First-principles data

r²SCAN+D3(BJ) run on LuClAt2 (R3m) finished: hole effective mass mh* harmonically averaged over directions = 0.480 mₑ
PBEsol run on Ni₄Ti₄GeSi₃ (#6), -1% uniaxial strain along [100] finished: density of electronic states g(E) within roughly 0.4 eV on either side of the Fermi level = 0.539 states/eV per atom, E(ε) − E(0) = 0.969 meV atom⁻¹, axial stress under uniaxial loading (tensile positive) = -2.281 GPa
PBEsol run on K2LiAlH6 (Fm-3m) finished: hole effective mass mh* harmonically averaged over directions = 0.563 mₑ, median energy of optical transitions = 6.446 eV
HSE06 run on CaZnTi4O8 (Amm2) (remark: doubtful) finished: calculated band gap = 0.9 eV